DFT results

| Crystal | System | Functional | Remark | ETS − EIS, with the reactants adsorbed separately as the initial state [eV] |
|---|---|---|---|---|
| reaction IrCp(CO)2* + O* → Ir(CO)2* + cyclo[CH(O)CHCHCHCH]* on Ir(100) | - | rev-vdW-DF2 | this method missed its lab check; an adsorbate's ring lies on the surface, and has nearly left its metal; a much lower path may exist | 1.62 |
| reaction Rh(acac)(CO)2* + H* → Rh(CO)2* + Hacac* on Rh(100) | Hacac: acetylacetone (enol), acac: acetylacetonate | r2SCAN+rVV10//rev-vdW-DF2 | the same calculation in rev-vdW-DF2 missed its lab check; DFT didn't follow the whole path | 1.67 |